First-principles data

When Ge$_4$IrNi$_3$(1 1 1) surface (Pm) (no spin) is calculated with r²SCAN+rVV10, the surface energy σ is 1.76 J/m^2.

We ran G₀W₀@r²SCAN on F$_{12}$ILiO$_4$Zn$_6$ (Pmmm) and found that its theoretical QP gap at the G0W0 level is 3.69 eV.

When the (112) surface of Ti2FeCo5 (P4/mmm) is calculated with r²SCAN, the surface energy σ is 2.29 J/m^2.

We ran a hydrogen-like model (on r²SCAN+rVV10's band mass) on a substitutional hafnium impurity at the indium site in GaIn$_3$Sb$_4$ (P$\bar{4}$3m) (remark: a hydrogen-like estimate) and found that its min(E$_T$ − E$_V$, E$_C$ − E$_T$) for the deepest defect level in HSE06 is 0.00 eV and its Hf donor level below the conduction band minimum (HSE06) is 0.00 eV.

When Cs$_2$Ge$_5$La$_4$Se$_7$Th$_2$ (P1) is calculated with r²SCAN, the net magnetic moment μ is 0.00 Bohr magnetons per atom.

When AgCdHgTe$_3$ (C2/m) is calculated with r²SCAN, the ρ is 6.78 g/cm^3, the ΔE vs. competing phases is 89 meV/atom, the cohesion energy is 2.06 eV atom⁻¹ and the DOS at the Fermi level is 0.45 per eV per atom.

When MgSe (I4/m) (no spin) is calculated with r²SCAN+rVV10, the average volume per atom is 21.1 Å³/atom.

We ran r²SCAN on Ag$_2$AsCsSSe$_3$ (Ama2) and found that its ΔH$_f$ is -0.39 eV atom⁻¹.